ωB97M-V/SMD//B3LYP-D4 run on the first transition state in the aqueous oxidation of the Si-H bond of Si(GeH3)F2-H (a cluster model of SiGe) by peracetic acid, 3 further explicit waters, etchant at 1 mol/L, multistep oxidation; at this point: Si-O forms and H transfer finished: Wiberg bond index of the Si–H bond to the leaving group = 0.87, charge of the central Si in Knizia's intrinsic atomic orbital scheme = 1.34 e, leaving-hydrogen IAO charge = -0.20 e, Wiberg bond index of the forming Si–O bond = 0.30
ωB97M-V/SMD//B3LYP-D4 run on first transition state in the aqueous oxidation of the Si-H bond of Si(OSiH3)2(SiH3)-H (a cluster model of silicon's native oxide) by peracetic acid, 3 further explicit waters, etchant at 1 mol/L, multistep oxidation; at this point: Si-O forms and 2 H transfers finished: Wiberg bond index of the Si–H bond to the leaving group = 0.85, charge of the central Si in Knizia's intrinsic atomic orbital scheme = 1.19 e, leaving-hydrogen IAO charge = -0.19 e, Wiberg bond index of the forming Si–O bond = 0.39
ωB97M-V/SMD//B3LYP-D4 run on second transition state in the aqueous cleavage of the Si-H bond of SiHF2-H by water, 3 further explicit waters, in pure water, associative path; at this point: Si-H breaks and H transfer finished: Wiberg bond index of the Si–H bond to the leaving group = 0.39, charge of the central Si in Knizia's intrinsic atomic orbital scheme = 1.63 e, leaving-hydrogen IAO charge = -0.28 e
ωB97M-V/SMD//B3LYP-D4 run on first transition state in the aqueous cleavage of the Si-H bond of SiH(SiH3)2-H (a cluster model of silicon) by HF, 3 further explicit waters, etchant at 1 mol/L, associative path; at this point: Si-F forms and 2 H transfers finished: Wiberg bond index of the Si–H bond to the leaving group = 0.91, charge of the central Si in Knizia's intrinsic atomic orbital scheme = 0.45 e, leaving-hydrogen IAO charge = -0.16 e, Wiberg bond index of the forming Si–F bond = 0.24
ωB97M-V/SMD//B3LYP-D4 run on aqueous Si(OH)F2-H, before any attack on the bond shown by the dash finished: Wiberg bond index of the Si–H bond to the leaving group = 0.87, charge of the central Si in Knizia's intrinsic atomic orbital scheme = 1.83 e, leaving-hydrogen IAO charge = -0.19 e, E_HOMO = -12.720 eV, orbital energy of the possibly diffuse LUMO = 0.904 eV
ωB97M-V/SMD//B3LYP-D4 run on the second transition state in the aqueous cleavage of the Si-H bond of SiH-H on an edge of a ten-atom cage cut from silicon and capped with H, as on a (100) face (a cluster model of silicon) by HF, 3 further explicit waters, etchant at 1 mol/L, associative path; at this point: Si-H breaks and H transfer finished: Wiberg bond index of the Si–H bond to the leaving group = 0.41, charge of the central Si in Knizia's intrinsic atomic orbital scheme = 0.64 e, leaving-hydrogen IAO charge = -0.29 e
ωB97M-V/SMD//B3LYP-D4 run on aqueous SiH2(SiH3)-H, before any attack on the bond shown by the dash finished: Wiberg bond index of the Si–H bond to the leaving group = 0.96, charge of the central Si in Knizia's intrinsic atomic orbital scheme = 0.39 e, leaving-hydrogen IAO charge = -0.13 e, E_HOMO = -10.248 eV, orbital energy of the possibly diffuse LUMO = 1.155 eV
ωB97M-V/SMD//B3LYP-D4 run on the intermediate in the aqueous cleavage of the Si-H bond of Si(SiH3)F2-H (a cluster model of silicon) by F⁻, 3 further explicit waters, etchant at 1 mol/L, associative path; at this point: adduct finished: Wiberg bond index of the Si–H bond to the leaving group = 0.79, charge of the central Si in Knizia's intrinsic atomic orbital scheme = 1.38 e, leaving-hydrogen IAO charge = -0.29 e, Wiberg bond order of the new Si–O bond = 0.28
ωB97M-V/SMD//B3LYP-D4 run on transition state in the aqueous cleavage of the Si-H bond of Si(GeH3)(SiH3)(OH)-H (a cluster model of SiGe) by water, 3 further explicit waters, in pure water, direct path with no adduct; at this point: Si-O forms, Si-H breaks and 3 H transfers finished: Wiberg bond index of the Si–H bond to the leaving group = 0.45, charge of the central Si in Knizia's intrinsic atomic orbital scheme = 0.97 e, leaving-hydrogen IAO charge = -0.29 e, Wiberg bond index of the forming Si–O bond = 0.67
ωB97M-V/SMD//B3LYP-D4 run on second transition state in the aqueous cleavage of the Si-H bond of Si(OSiH3)3-H (a cluster model of silicon's native oxide) by HF2⁻, 3 further explicit waters, etchant at 1 mol/L, associative path; at this point: Si-O breaks finished: Wiberg bond index of the Si–H bond to the leaving group = 0.80, charge of the central Si in Knizia's intrinsic atomic orbital scheme = 1.62 e, leaving-hydrogen IAO charge = -0.26 e
ωB97M-V/SMD//B3LYP-D4 run on second transition state in the aqueous cleavage of the Si-H bond of SiH(SiH3)2-H (a cluster model of silicon) by water (helped by NH3), 3 further explicit waters, etchant at 1 mol/L, associative path; at this point: Si-H breaks and H transfer finished: Wiberg bond index of the Si–H bond to the leaving group = 0.27, charge of the central Si in Knizia's intrinsic atomic orbital scheme = 0.57 e, leaving-hydrogen IAO charge = -0.28 e
ωB97M-V/SMD//B3LYP-D4 run on the second transition state in the aqueous cleavage of the Si-H bond of Si(OSiH3)3-H (a cluster model of silicon's native oxide) by two HF, 3 further explicit waters, etchant at 1 mol/L, its parts already together, associative path; at this point: Si-H breaks and 2 H transfers finished: Wiberg bond index of the Si–H bond to the leaving group = 0.34, charge of the central Si in Knizia's intrinsic atomic orbital scheme = 1.83 e, leaving-hydrogen IAO charge = -0.24 e
ωB97M-V/SMD//B3LYP-D4 run on first transition state in the aqueous cleavage of the Si-H bond of Si(GeH3)3-H (a cluster model of SiGe) by OH⁻, 3 further explicit waters, etchant at 1 mol/L, associative path; at this point: Si-O forms finished: Wiberg bond index of the Si–H bond to the leaving group = 0.94, charge of the central Si in Knizia's intrinsic atomic orbital scheme = 0.28 e, leaving-hydrogen IAO charge = -0.12 e, Wiberg bond index of the forming Si–O bond = 0.14
ωB97M-V/SMD//B3LYP-D4 run on second transition state in the aqueous cleavage of the Si-H bond of Si(SiH3)3-H (a cluster model of silicon) by water (helped by HF), 3 further explicit waters, etchant at 1 mol/L, associative path; at this point: Si-H breaks and H transfer finished: Wiberg bond index of the Si–H bond to the leaving group = 0.44, charge of the central Si in Knizia's intrinsic atomic orbital scheme = 0.34 e, leaving-hydrogen IAO charge = -0.32 e
ωB97M-V/SMD//B3LYP-D4 run on second transition state in the aqueous cleavage of the Si-H bond of SiH(SiH3)2-H (a cluster model of silicon) by F⁻, 2 further explicit waters, etchant at 1 mol/L, associative path; at this point: Si-H breaks and H transfer finished: Wiberg bond index of the Si–H bond to the leaving group = 0.10, charge of the central Si in Knizia's intrinsic atomic orbital scheme = 0.69 e, leaving-hydrogen IAO charge = -0.19 e
ωB97M-V/SMD//B3LYP-D4 run on second transition state in the aqueous cleavage of the Si-H bond of Si(OSiH3)3-H (a cluster model of silicon's native oxide) by HF2⁻ with NH4⁺, 3 further explicit waters, etchant at 1 mol/L, its parts already together, associative path; at this point: Si-F forms, Si-H breaks and H transfer finished: Wiberg bond index of the Si–H bond to the leaving group = 0.29, charge of the central Si in Knizia's intrinsic atomic orbital scheme = 1.85 e, leaving-hydrogen IAO charge = -0.31 e
ωB97M-V/SMD//B3LYP-D4 run on the second transition state in the aqueous cleavage of the Si-H bond of Si(GeH3)(SiH3)2-H (a cluster model of SiGe) by HF, 3 further explicit waters, etchant at 1 mol/L, associative path; at this point: Si-H breaks and H transfer finished: Wiberg bond index of the Si–H bond to the leaving group = 0.35, charge of the central Si in Knizia's intrinsic atomic orbital scheme = 0.48 e, leaving-hydrogen IAO charge = -0.31 e
ωB97M-V/SMD//B3LYP-D4 run on the second intermediate in the aqueous oxidation of the Si-H bond of SiHF2-H by HO2⁻, 3 further explicit waters, etchant at 1 mol/L, multistep oxidation; at this point: adduct finished: Wiberg bond index of the Si–H bond to the leaving group = 0.86, charge of the central Si in Knizia's intrinsic atomic orbital scheme = 1.46 e, leaving-hydrogen IAO charge = -0.23 e, Wiberg bond order of the new Si–O bond = 0.41
ωB97M-V/SMD//B3LYP-D4 run on the first transition state in the aqueous cleavage of the Si-H bond of Si(GeH3)2(SiH3)-H (a cluster model of SiGe) by HF, 3 further explicit waters, etchant at 1 mol/L, associative path; at this point: Si-F forms and 2 H transfers finished: Wiberg bond index of the Si–H bond to the leaving group = 0.91, charge of the central Si in Knizia's intrinsic atomic orbital scheme = 0.41 e, leaving-hydrogen IAO charge = -0.14 e, Wiberg bond index of the forming Si–F bond = 0.26
ωB97M-V/SMD//B3LYP-D4 run on second transition state in the aqueous cleavage of the Si-H bond of Si(SiH3)(OH)2-H (a cluster model of silicon) by HF, 3 further explicit waters, etchant at 1 mol/L, associative path; at this point: Si-H breaks and H transfer finished: Wiberg bond index of the Si–H bond to the leaving group = 0.35, charge of the central Si in Knizia's intrinsic atomic orbital scheme = 1.46 e, leaving-hydrogen IAO charge = -0.27 e
ωB97M-V/SMD//B3LYP-D4 run on intermediate in the aqueous cleavage of the Si-H bond of Si(GeH3)F2-H (a cluster model of SiGe) by HF, 3 further explicit waters, etchant at 1 mol/L, associative path; at this point: adduct finished: Wiberg bond index of the Si–H bond to the leaving group = 0.87, charge of the central Si in Knizia's intrinsic atomic orbital scheme = 1.39 e, leaving-hydrogen IAO charge = -0.21 e
ωB97M-V/SMD//B3LYP-D4 run on the intermediate in the aqueous oxidation of the Si-H bond of Si-H on the dimer of a nine-atom cage cut from Si(100) and capped with H (a cluster model of silicon) by H2O2, 3 further explicit waters, etchant at 1 mol/L, multistep oxidation; at this point: adduct finished: Wiberg bond index of the Si–H bond to the leaving group = 0.89, charge of the central Si in Knizia's intrinsic atomic orbital scheme = 0.36 e, leaving-hydrogen IAO charge = -0.14 e, Wiberg bond order of the new Si–O bond = 0.32
ωB97M-V/SMD//B3LYP-D4 run on the intermediate in the aqueous cleavage of the Si-H bond of SiH(SiH3)2-H (a cluster model of silicon) by HF2⁻, 1 further explicit water, etchant at 1 mol/L, associative path; at this point: adduct finished: Wiberg bond index of the Si–H bond to the leaving group = 0.93, charge of the central Si in Knizia's intrinsic atomic orbital scheme = 0.37 e, leaving-hydrogen IAO charge = -0.15 e, Wiberg bond order of the new Si–F bond = 0.22
ωB97M-V/SMD//B3LYP-D4 run on the second transition state in the aqueous cleavage of the Si-H bond of Si(GeH3)2F-H (a cluster model of SiGe) by OH⁻, 3 further explicit waters, etchant at 1 mol/L, associative path; at this point: Si-H breaks and 2 H transfers finished: Wiberg bond index of the Si–H bond to the leaving group = 0.22, charge of the central Si in Knizia's intrinsic atomic orbital scheme = 1.11 e, leaving-hydrogen IAO charge = -0.30 e